Compound; Symmetry; Case; Theory; Remark; Substitution energy [eV]
AgCu; P4mm; Au substituting for Ag (site 2 of 5), 1 in 20; PET-OMat-S (machine-learned potential); -; -0.32
yttrium hexaboride (YB₆); No. 221; substitutional Ba on the Y site, on 1 of 4 sublattice sites; hybrid DFT (HSE06); -; -0.12
L12 TiIr₃; No. 221; substitutional In on the Ir site, on 1 of 24 sublattice sites; DFT (r2SCAN); -; 0.77
Zr₅Te₆; No. 164; substitutional Mg on the Zr site (site 1 of 4), on 1 of 15 sublattice sites; MACE-MPA-0 (machine-learned potential); -; 1.16
HMnOCl; No. 36; substitutional Al on the Mn site, on 1 of 8 sublattice sites; DFT (r2SCAN); -; 0.53
NbAu₂; No. 191; substitutional Si on the Au site, on 1 of 18 sublattice sites; DFT (r2SCAN); doubtful; 0.71
Zr₃Au₂Al; No. 227; substitutional Cu on the Au site, on 1 of 8 sublattice sites; DFT-PBEsol; -; 0.72
YScPd₄Sn₂; No. 166; substitutional Al on the Sn site, on 1 of 8 sublattice sites; DFT-PBEsol; doubtful; -0.18
rocksalt lead monoselenide; -; substitutional Zn on the Pb site, on 1 of 16 sublattice sites; r²SCAN+rVV10; -; 0.58
Nb₄Mo₅; No. 139; substitutional Hf on the Nb site, on 1 of 12 sublattice sites; hybrid DFT (HSE06); -; 0.54
Zr₃Zn₃N; No. 227; substitutional vanadium on the Zr site, on 1 of 12 sublattice sites; DFT-PBEsol; -; 1.08
BaCuSn; No. 187; substitutional Ni on the Cu site, on 1 of 8 sublattice sites; DFT-PBEsol; -; 0.20
TiTaMo₂; No. 123; substitutional Nb on the Ta site, on 1 of 8 sublattice sites; r²SCAN+SOC; -; 0.09
monoclinic gadolinium sesquioxide; No. 12; substitutional Lu on the Gd site (site 1 of 3), on 1 of 12 sublattice sites; DFT (r2SCAN); doubtful: it includes the strain energy of another functional's geometry; -0.07
Sc5ZrN6; C2/m; C substituting for N (site 2 of 2), 1 in 18; DFT-PBEsol; -; 3.03
scheelite-type BaWO4; I41/a; Ru substituting for W, 1 in 4; DFT-PBEsol; -; 6.33
RbCl₂; No. 139; substitutional Se on the Cl site (6-fold site), on 1 of 20 sublattice sites; DFT (r2SCAN); doubtful: the cell's symmetry or starting geometry may have kept it from a lower structure; 2.44
Ta₅VPt₂; No. 115; substitutional Al on the Pt site, on 1 of 8 sublattice sites; PET-OMat-S (machine-learned potential); -; 0.95
TiZr₂TaSe₈; No. 12; substitutional Br on the Se site (site 1 of 4), on 1 of 16 sublattice sites; HSE06+D3(BJ); -; -0.38
Mg₆InAl; No. 123; substitutional Mn on the Mg site (next to 4 In and 8 Mg), on 1 of 24 sublattice sites; DFT (r2SCAN); -; 0.28
CaAu₄Cd₂; No. 139; substitutional Ni on the Au site, on 1 of 16 sublattice sites; PET-OMat-S (machine-learned potential); -; 0.92
Ce₃TiSb₅; No. 193; substitutional Bi on the Sb site (8-fold site), on 1 of 20 sublattice sites; MACE-MPA-0 (machine-learned potential); -; 0.49
Ca₂Al₂Se₅; No. 164; substitutional Ge on the Al site, on 1 of 8 sublattice sites; PBEsol+D3(BJ); doubtful: it includes the strain energy of another functional's geometry; 1.87
ScIn₃Al₄N₈; No. 156; substitutional Pb on the In site (site 3 of 3), on 1 of 9 sublattice sites; hybrid DFT (HSE06); doubtful: it includes the strain energy of another functional's geometry; 2.77
CdZnGeO4; Imma; Sb substituting for Zn, 1 in 4; AM05; doubtful: it includes the strain energy of another functional's geometry; 2.40
Ta3WS6Te2; P1; P substituting for S (next to 2 Ta and 1 W), 1 in 24; HSE06+D3(BJ); doubtful: the cells may differ in a second way, such as a distortion that only some of them made, so their differences needn't come from the stated change; 2.12
LaYAgCu; No. 99; substitutional Zn on the Cu site, on 1 of 8 sublattice sites; DFT (r2SCAN); -; -0.36
TaWMo₅; No. 107; substitutional Ti on the Mo site (site 1 of 5), on 1 of 25 sublattice sites; PET-MAD-S 1.6 (machine-learned potential); -; -0.06
FeCo₂Ni₂; No. 107; substitutional Pd on the Co site (next to 8 Co and 4 Fe), on 1 of 18 sublattice sites; DFT-PBEsol; -; 0.28
zinc monosulfide (ZnS); No. 8; substitutional Si on the Zn site (site 2 of 5), on 1 of 15 sublattice sites; SevenNet-0 (machine-learned potential); -; 1.99
Cd₂Zn₃O₅; No. 166; substitutional In on the Cd site, on 1 of 8 sublattice sites; DFT-PBEsol; -; -0.42
Mg4La2RhAg; Amm2; Ca substituting for La (13-fold site), 1 in 8; PET-OMat-S (machine-learned potential); -; 0.07